First-principles data

an isolated pair of neutral Ca and Mn atoms, lowest electronic state found, spin-unrestricted; scalar-relativistic r²SCAN; net number of unpaired spins (0.5 Å apart) 1; net number of unpaired spins (0.6 Å apart) 1; net number of unpaired spins (0.7 Å apart) 1; net number of unpaired spins (0.8 Å apart) 1; net number of unpaired spins (0.9 Å apart) 1; net number of unpaired spins (1 Å apart) 1
isolated neutral Y–Ir atom pair, lowest-lying state found, unrestricted orbitals; scalar-relativistic r²SCAN; net number of unpaired spins (0.4 Å apart) 2; net number of unpaired spins (0.45 Å apart) 2; net number of unpaired spins (0.5 Å apart) 2; net number of unpaired spins (0.6 Å apart) 2; net number of unpaired spins (0.7 Å apart) 2; net number of unpaired spins (0.9 Å apart) 0.00
isolated neutral Se–Pd atom pair, lowest-lying state found, unrestricted orbitals; scalar-relativistic MP2 (remark: unlike r2SCAN's); net number of unpaired spins (1 Å apart) 0.00
isolated neutral Ne–Os atom pair, lowest-lying state found, unrestricted orbitals; scalar-relativistic Hartree-Fock (remark: unlike r2SCAN's); net number of unpaired spins (1.5 Å apart) 4; net number of unpaired spins (1.6 Å apart) 4
isolated neutral Co–W atom pair, lowest-lying state found, unrestricted orbitals; scalar-relativistic r²SCAN; net number of unpaired spins (0.3 Å apart) 3; net number of unpaired spins (0.35 Å apart) 3; net number of unpaired spins (0.4 Å apart) 1; net number of unpaired spins (0.45 Å apart) 3; net number of unpaired spins (0.5 Å apart) 3; net number of unpaired spins (0.6 Å apart) 5
isolated neutral Ca–Lu atom pair, lowest-lying state found, unrestricted orbitals; scalar-relativistic Hartree-Fock (remark: unlike r2SCAN's); net number of unpaired spins (2 Å apart) 1; net number of unpaired spins (2.2 Å apart) 1; net number of unpaired spins (2.4 Å apart) 1; net number of unpaired spins (2.6 Å apart) 1
isolated neutral Si–Lu atom pair, lowest-lying state found, unrestricted orbitals; scalar-relativistic MP2 (remark: unlike r2SCAN's); net number of unpaired spins (2.2 Å apart) 3
isolated neutral Si–Ir atom pair, lowest-lying state found, unrestricted orbitals; scalar-relativistic Hartree-Fock (remark: unlike r2SCAN's); net number of unpaired spins (0.25 Å apart) 3; net number of unpaired spins (0.5 Å apart) 3; net number of unpaired spins (1 Å apart) 3
isolated neutral Ar–Zr atom pair, lowest-lying state found, unrestricted orbitals; scalar-relativistic MP2 (remark: unlike r2SCAN's); net number of unpaired spins (2.4 Å apart) 2; net number of unpaired spins (2.6 Å apart) 2; net number of unpaired spins (2.8 Å apart) 2; net number of unpaired spins (3 Å apart) 2
isolated neutral Al–Ti atom pair, lowest-lying state found, unrestricted orbitals; scalar-relativistic r²SCAN; net number of unpaired spins (1.8 Å apart) 5; net number of unpaired spins (2 Å apart) 5; net number of unpaired spins (2.2 Å apart) 5
isolated neutral Be–Tc atom pair, lowest-lying state found, unrestricted orbitals; scalar-relativistic Hartree-Fock (remark: unlike r2SCAN's); net number of unpaired spins (1 Å apart) 3; net number of unpaired spins (2 Å apart) 5
isolated neutral Sc–Cs atom pair, lowest-lying state found, unrestricted orbitals; scalar-relativistic r²SCAN; net number of unpaired spins (2.4 Å apart) 2; net number of unpaired spins (2.6 Å apart) 2; net number of unpaired spins (2.8 Å apart) 2; net number of unpaired spins (3 Å apart) 2
an isolated pair of neutral Ge and Rh atoms, lowest electronic state found, spin-unrestricted; scalar-relativistic MP2 (remark: unlike r2SCAN's); net number of unpaired spins (1 Å apart) 1
isolated neutral Ar–K atom pair, lowest-lying state found, unrestricted orbitals; scalar-relativistic r²SCAN; net number of unpaired spins (0.2 Å apart) 5; net number of unpaired spins (0.25 Å apart) 1; net number of unpaired spins (0.3 Å apart) 3; net number of unpaired spins (0.35 Å apart) 3; net number of unpaired spins (0.4 Å apart) 1; net number of unpaired spins (0.45 Å apart) 1
an isolated pair of neutral Fe and Pb atoms, lowest electronic state found, spin-unrestricted; scalar-relativistic r²SCAN (remark: spin-contaminated, so the true ground state's may differ); net number of unpaired spins (2 Å apart) 2; net number of unpaired spins (2.2 Å apart) 2; net number of unpaired spins (2.4 Å apart) 2
an isolated pair of neutral Se and In atoms, lowest electronic state found, spin-unrestricted; scalar-relativistic MP2 (remark: unlike r2SCAN's); net number of unpaired spins (0.6 Å apart) 1